OFR2 run on MgCd2Y3Cu3 (space group Amm2) finished: cell volume per atom = 20 Å^3/atom
r2SCAN meta-GGA run on AgLaMgSi2 (space group I-4m2, no. 119) finished: D(E) averaged from about 0.4 eV below to about 0.4 eV above EF = 0.366 states/eV per atom
HSE06+D3(BJ) run on S7SbTa4 (space group P-6m2, no. 187), pair arrangement: intermediate finished: D(E) averaged from about 0.4 eV below to about 0.4 eV above EF = 0.385 states/eV per atom
optB88-vdW run on Fe3Ni2Pd2Pt2 (space group Cm, no. 8) finished: magnetization M = 1.3 μB/atom
GGA-PBEsol run on LiLaAu2Zn2 (space group C2/m) finished: ΘD (elastic) = 184.8 K
r²SCAN+rVV10 run on ClHLi2O (space group P4mm, no. 99), 2D sheet, 2L (remark: doubtful) finished: E_vac − E_VBM = 8.9 eV
HSE06 hybrid DFT run on Y2Au2Bi (space group P4/mbm), (100) surface, 3.9 Å film finished: work function = 4.1 eV
r²SCAN+rVV10 run on Ga3Al3PSb5 (space group Pmm2), Te substituting for Sb (site 4 of 5), 1 in 10 finished: calculated widest band gap in the vicinity of the Fermi level = 0.747 eV, calculated gap between the highest occupied and lowest unoccupied levels = 0.000 eV